Computed values

According to HSE06 hybrid DFT, the W_In–V_In pair in bixbyite In₂O₃ (charge +1, spin 1/2, on the In site with 6 O at a mean 2.18 Å and the In site with 6 O at a mean 2.19 Å, about C1 symmetry, nucleus: In with 6 O at 2.15 to 2.20 Å, 4.51 Å from the atom with the most spin) (remark: this charge is never the stable one; the isotropic part lacks core polarization) has an isotropic ¹¹⁵In hyperfine coupling a of -20.9 MHz and an axial ¹¹⁵In hyperfine coupling b (A∥ = a + 2b) of 1.08 MHz.